Calculated properties

When a substitutional Hg impurity at the In site (Hg_In) in bixbyite In2O3 [Ia-3, No. 206] (charge 0, spin 1/2, on the In site with 6 O at a mean 2.19 Å, about C2 symmetry, nucleus: In with 6 O at 2.13 to 2.23 Å, 2.21 Å from the atom with the most spin, mean of 2 alike) is calculated with PBEsol on HSE06 geometries (remark: the isotropic part lacks core polarization), the isotropic hyperfine coupling constant a_iso for ¹¹⁵In is -26.4 MHz and the b(¹¹⁵In) (A∥ = a + 2b) is 1.33 MHz.